Simulation summary

At the DFT (r2SCAN) level, antimony on the mercury site (Sb_Hg) in AgHg2TlS4 [I-42m, no. 121] (1 of 8 replaced) shows a unit-cell parameter a of 5.956 Å, a lattice constant c of 11.90 Å, an average bond length at the dopant site (4 nearest neighbors) of 2.659 Å and a per-atom volume change ΔV/V_0 of 1.964 %. At the hybrid DFT (HSE06) level, K substituting for Rb in RbMgCrF6 [P312] (25% K) shows a unit-cell parameter a of 5.251 Å, a lattice constant c of 6.052 Å, an average bond length at the dopant site (6 nearest neighbors) of 2.771 Å and a per-atom volume change ΔV/V_0 of -1.465 %. At the DFT (r2SCAN) level, iridium on the rhodium site (Ir_Rh) (site 2 of 2) in La8Rh5Ag [I-4, no. 82] (1 of 10 replaced) shows a unit-cell parameter a of 9.169 Å, a lattice constant c of 8.898 Å, an average bond length at the dopant site (4 nearest neighbors) of 2.847 Å and a per-atom volume change ΔV/V_0 of 0.018 %. According to DFT-PBEsol, palladium on the nickel site (Pd_Ni) (next to 6 Pt and 3 Y) in YPtNi [P31m, no. 157] (1 of 9 replaced) has a unit-cell parameter a of 6.791 Å, a lattice constant c of 3.896 Å, an average bond length at the dopant site (9 nearest neighbors) of 2.683 Å and a per-atom volume change ΔV/V_0 of 1.526 %. According to DFT (r2SCAN), D4 AgSbTe2 has a unit-cell parameter a of 12.19 Å. According to DFT-PBEsol, MnPt12In3 [P4/mmm, no. 123] has a unit-cell parameter a of 3.969 Å and a lattice constant c of 15.80 Å. At the DFT (r2SCAN) level, Sr3Ag9In2 [C2/m, no. 12] shows a unit-cell parameter a of 14.97 Å, a lattice parameter b of 9.695 Å and a lattice constant c of 4.768 Å. At the DFT (r2SCAN) level, Ta substituting for Nb (site 2 of 3) in Nb5Ir4Zn [P4/mmm] (1 in 20) shows a unit-cell parameter a of 2.861 Å, a lattice constant c of 19.39 Å, an average bond length at the dopant site (12 nearest neighbors) of 2.820 Å and a per-atom volume change ΔV/V_0 of 0.007 %. At the DFT (r2SCAN) level, cadmium on the zinc site (Cd_Zn) in Sr2ZnNSb [P21/m, no. 11] (1 of 8 replaced) shows a unit-cell parameter a of 7.145 Å, a lattice parameter b of 4.212 Å, a lattice constant c of 8.843 Å, an average distance from the dopant atom to the nearest neighboring atom of 2.126 Å and a per-atom volume change ΔV/V_0 of 0.964 %. At the DFT (r2SCAN) level, SnPtO4 [I41md, no. 109] shows a unit-cell parameter a of 6.564 Å and a lattice constant c of 6.400 Å. At the DFT-PBEsol level, fluorine on the oxygen site (F_O) in matlockite-type TbOCl (1 of 8 replaced) shows a unit-cell parameter a of 3.885 Å, a lattice constant c of 6.651 Å, an average bond length at the dopant site (4 nearest neighbors) of 2.354 Å and a per-atom volume change ΔV/V_0 of 1.106 %. At the DFT (r2SCAN) level, Bi4V2O11 [P-1, no. 2] shows a unit-cell parameter a of 5.665 Å, a lattice parameter b of 5.674 Å and a lattice constant c of 8.168 Å. At the DFT-PBEsol level, In5Sn2 [C2/m, no. 12] shows a unit-cell parameter a of 10.52 Å, a lattice parameter b of 4.672 Å, a lattice constant c of 7.440 Å, a density of 7.442 g/cm3, an average nearest-neighbor distance of 3.300 Å and a lattice angle β of the conventional cell of 97.83 deg. At the DFT (r2SCAN) level, Ca2HfIr3 [P63/mmc] shows a unit-cell parameter a of 5.708 Å and a lattice constant c of 8.160 Å. According to hybrid DFT (HSE06), BaSrSe2O8 [R-3, no. 148] has a unit-cell parameter a of 5.359 Å and a lattice constant c of 23.35 Å. At the DFT-PBEsol level, Ag4Hg3Sn2Se9 [P1] shows a unit-cell parameter a of 7.387 Å, a lattice parameter b of 7.400 Å and a lattice constant c of 10.45 Å. At the DFT-PBEsol level, selenium on the oxygen site (Se_O) (site 1 of 4) in TiI2O7 [Cmc21, no. 36] (1 of 28 replaced) shows a unit-cell parameter a of 10.46 Å, a lattice parameter b of 8.037 Å, a lattice constant c of 7.411 Å, an average bond length at the dopant site (2 nearest neighbors) of 2.522 Å and a per-atom volume change ΔV/V_0 of 7.539 %. According to r²SCAN+rVV10, iridium on the tin site (Ir_Sn) in SnSb2Te4 [R-3m, no. 166] (1 of 4 replaced) has a unit-cell parameter a of 4.321 Å, a lattice constant c of 41.12 Å, an average bond length at the dopant site (6 nearest neighbors) of 2.730 Å and a per-atom volume change ΔV/V_0 of -2.830 %. According to DFT (r2SCAN), sodium on the barium site (Na_Ba) in BaScCuTe3 [Cmcm, no. 63] (1 of 6 replaced) has a unit-cell parameter a of 4.283 Å, a lattice parameter b of 14.91 Å, a lattice constant c of 11.01 Å, an average bond length at the dopant site (10 nearest neighbors) of 3.603 Å and a per-atom volume change ΔV/V_0 of -0.982 %. At the DFT (r2SCAN) level, FeIr6Pt [P4/mmm] shows a unit-cell parameter a of 3.844 Å and a lattice constant c of 7.652 Å. According to hybrid DFT (HSE06), titanium on the silver site (Ti_Ag) in AgAlS2 [P3m1, no. 156] (1 of 9 replaced) has a unit-cell parameter a of 3.512 Å, a lattice constant c of 6.896 Å, an average bond length at the dopant site (4 nearest neighbors) of 2.634 Å and a per-atom volume change ΔV/V_0 of 0.150 %. According to DFT (r2SCAN), platinum on the palladium site (Pt_Pd) in Sr2PdSn3 [Fmmm, no. 69] (1 of 4 replaced) has a unit-cell parameter a of 9.391 Å, a lattice parameter b of 9.438 Å, a lattice constant c of 16.26 Å, an average bond length at the dopant site (3 nearest neighbors) of 2.605 Å and a per-atom volume change ΔV/V_0 of -0.061 %. At the DFT (r2SCAN) level, KReBr6 [R-3] shows a unit-cell parameter a of 6.985 Å and a lattice constant c of 18.97 Å. At the hybrid DFT (HSE06) level, bromine on the selenium site (Br_Se) (site 1 of 2) in Li2BaSiSSe3 [Cm, no. 8] (1 of 12 replaced) shows a unit-cell parameter a of 8.414 Å, a lattice parameter b of 9.709 Å, a lattice constant c of 6.286 Å, an average distance from the dopant atom to the nearest neighboring atom of 2.682 Å and a per-atom volume change ΔV/V_0 of 1.724 %.